Calculated properties

Calculations on a Zr atom (in C5H5Zr; bonded to 5 C, and to 3 O of the surface) of the adsorbed product of the step O-H* + (O)2Zr(C5H5)(NMe2)* → (O)3Zr(C5H5)* + HNMe2 (earlier: ZrCp(NMe2)3 binds at O-H and loses NMe2 as HNMe2, then the grafted group loses NMe2 as HNMe2 to another O-H) on hydroxylated m-ZrO2(-111) at a bridging OH coverage of 4.5 nm⁻² (adsorption density 0.75 nm⁻²) with PBEsol ΔSCF on r2SCAN+rVV10 geometries (remark: its lab check passed, but had no case like this; its calibration, in a metal, may not carry over; the product may have lower forms; less sure for a transition metal in a compound) yield a core-level Zr 3d5/2 binding energy (from the vacuum level of the adsorbate-free surface, calibrated to one measured line) of 185.60 eV.